DFT results

| formula | system | method | remark | r(F-Al) at the TS, bond formed [Å] | r(Si-O) at the TS, bond formed [Å] | r(Si-F) at the TS, bond broken [Å] | lower bound on the imaginary frequency of the transition state [cm⁻¹] |
|---|---|---|---|---|---|---|---|
| clean α-Al2O3(0001) surface | ligand transfer O* + SiF4 → O-SiF3* + F*, which hands F to a top Al atom (originally bonded to 3 O), cell area 1.37 nm² | r²SCAN+rVV10 | the saddle may be that of another motion | 1.66 | 2.94 | 3.01 | 134 |